First-principles data

formula; space group; theory; ΔHf [eV atom⁻¹]
CaLaPd2As2; No. 164; DFT (PBEsol); -1.13